compound  symmetry  system  method  remark  E_surf [J/m^2]
Mg8In3  C2/m  (100) surface, 14.4 Å film  DFT-PBEsol  -  0.77
CoPtGe4  R-3m, #166  (11-20) surface, 6.1 Å thick film  PET-OMat-S (machine-learned potential)  -  0.90
CdInPS  R3m, #160  (11-20) surface, 6.2 Å thick film  DFT-HSE06  -  0.57
Ba5Mg  C2/m, #12  (100) surface, 13.6 Å thick film  DFT-r2SCAN  -  0.32
cobalt monosilicide  P2_1/c, #14  (100) surface, 7.6 Å thick film  DFT-r2SCAN  -  2.41
Ti3Pd4In2  P-3m1, #164  (10-10) surface, 15.4 Å thick film  DFT-PBEsol  -  1.68
Mo2RuTe4  P-1, #2  (100) surface, 13.8 Å thick film  DFT (LDA)  doubtful: it includes the strain energy of another functional's geometry  0.38
Zn5S2Te3  I-4m2, #119  (100) surface, 4.1 Å thick film  HSE12s  doubtful: it includes the strain energy of another functional's geometry  0.25
Sr2Rh  Fm-3m, #225  (311) surface, 10.9 Å thick film  r2SCAN+D3(BJ)  doubtful: the cells may differ in a second way, such as a distortion that only some of them made, so their differences needn't come from the stated change  0.72
FeAsSe  P21/c  (010) surface, 8.7 Å film  DFT-r2SCAN  -  1.13
BaBi2O6  P-31m, #162  (11-20) surface, 11.2 Å thick film  mBEEF  doubtful: it includes the strain energy of another functional's geometry  0.86
U2Ni2In  P4/mbm, #127  (100) surface, 7.4 Å thick film  BEEF-vdW  doubtful: it includes the strain energy of another functional's geometry  1.56
BaZnSn2  Cmcm, #63  (001) surface, 9.5 Å thick film  DFT-HSE06  doubtful: it includes the strain energy of another functional's geometry  0.57
Ga4AlN2As3  R3m, #160  (11-20) surface, 7.3 Å thick film  PET-OMAD-S (machine-learned potential)  -  0.20
TaRh2Ni  I4/mmm, #139  (100) surface, 5.8 Å thick film  DFT-PBEsol  -  2.78
Ta5Mn4Fe  P4/mmm  (110) surface, 6.4 Å film  DFT-r2SCAN  doubtful  2.87
Ba3Cu2Si4  C2/m, #12  (001) surface, 8.7 Å thick film  PET-OMat-S (machine-learned potential)  -  0.71
CaSc4Ga5  P4/mmm, #123  (110) surface, 4.8 Å thick film  r2SCAN-L  doubtful: it includes the strain energy of another functional's geometry  1.02
TiCuB  Cmcm, #63  (001) surface, 6.0 Å thick film  DFT-HSE06  doubtful: it includes the strain energy of another functional's geometry  2.96
La3Zn2Ga  Cmmm, #65  (100) surface, 10.5 Å thick film  PET-OMAD-S (machine-learned potential)  -  0.70
MgYPd2  P4/mmm  (110) surface, 7.1 Å film  DFT-PBEsol  -  1.13
Zr4NbN4  I4/m, #87  (100) surface, 7.1 Å thick film  r2SCAN+D3(BJ)+SOC  doubtful: it includes the strain energy of another functional's geometry  2.55
La3Ag3In  P-1  (001) surface, 14.6 Å film  SevenNet-0 (machine-learned potential)  -  0.59
YFeF6  C2/m, #12  (100) surface, 5.2 Å thick film  HISS  doubtful: it includes the strain energy of another functional's geometry  0.83
K5AuI4  I4/mmm  (001) surface, 17.3 Å film  HSEsol  doubtful: it includes the strain energy of another functional's geometry  0.10
BaCuCrTe3  P21/m  (010) surface, 8.4 Å film  DFT-PBEsol  -  0.51
In4AlN2As3  R3m, #160  (11-20) surface, 5.9 Å thick film  BLYP  doubtful: it includes the strain energy of another functional's geometry  0.32
HfGe  Fm-3m, #225  (001) surface, 5.4 Å thick film  DFT-HSE06  doubtful: it includes the strain energy of another functional's geometry  1.05
Ti4AuAsN2  P-6m2  (11-20) surface, 4.6 Å film  DFT-PBEsol  -  2.00
CaLaZn  I4mm, #107  (110) surface, 5.1 Å thick film  DFT-r2SCAN  -  0.71
strontium pyrotantalate  C2/m, #12  (110) surface, 5.6 Å thick film  DFT-PBEsol  -  0.67
Ga2Al3N5  I4/mmm, #139  (110) surface, 8.2 Å thick film  optPBE-vdW  -  1.28